DFT results

With r²SCAN with spin–orbit coupling, we obtain for Hg2SnS2Br2 in P21/c, monoclinic a r2SCAN band gap with spin-orbit coupling of 2.10 eV.

With r²SCAN, we obtain for SrScPt2Zn in I-4m2, tetragonal a computed Eg (with SOC) of 0.00 eV.